Calculations on In2Al2P3Sb (#160) (+2% biaxial strain in the (11-20) plane) with PET-OMat-S (machine-learned potential) yield a volume of 26 Å³/atom.